Ba2MnO4 (No. 139) was studied in DFT-HSE06 (remark: not the ground state), where its magnetic moment equals 0.43 μ_B/atom.